1. GePt2Si (No. 11), in the Ni2GeSi lattice: PBE average DOS within approximately ±0.2 eV of the Fermi level 0.214 states/eV per atom
2. C15b HfNi5, sheared by +1.5% between the [110] and [001] axes: PBE (remark: doubtful: the k-mesh, or the interpolation on it, may be too coarse) average DOS within approximately ±0.2 eV of the Fermi level 1.091 states/eV per atom
3. rutile palladium dioxide, P = 4 GPa: PW91 average DOS within approximately ±0.2 eV of the Fermi level 0.837 states/eV per atom
4. Li2AuSn (F-43m), +2.4% biaxial strain in the (111) plane, other dimensions held: PBEsol average DOS within approximately ±0.2 eV of the Fermi level 0.261 states/eV per atom, mean Fermi speed 10.21 10⁵ m/s, strain-induced change in total energy 8.781 meV per atom, mean in-plane stress σ∥ (positive = tensile) 3.577 GPa
5. Ga2ScTi (No. 25): PBE average DOS within approximately ±0.2 eV of the Fermi level 1.099 states/eV per atom, mean Fermi speed 2.374 10⁵ m/s
6. aluminum (No. 225), P = 12 GPa: revTPSS average DOS within approximately ±0.2 eV of the Fermi level 0.351 states/eV per atom, mean Fermi speed 14.64 10⁵ m/s
7. Al3AsP2 (No. 164): LDA average DOS within approximately ±0.2 eV of the Fermi level 0.310 states/eV per atom
8. RuCu3 (P4/mmm): vdW-DF average DOS within approximately ±0.2 eV of the Fermi level 0.868 states/eV per atom, mean Fermi speed 4.008 10⁵ m/s
9. TaNbS3Se (P3m1), -0.8% biaxial strain in the (0001) plane: PBEsol average DOS within approximately ±0.2 eV of the Fermi level 0.819 states/eV per atom
10. GaY2BP4 (Pm): TPSS average DOS within approximately ±0.2 eV of the Fermi level 0.130 states/eV per atom
11. WHfO4 (Cmmm), at 8 GPa: WC average DOS within approximately ±0.2 eV of the Fermi level 0.671 states/eV per atom
12. Cd3SeTe2 (No. 164), P = 3 GPa: PBEsol (remark: doubtful) average DOS within approximately ±0.2 eV of the Fermi level 0.338 states/eV per atom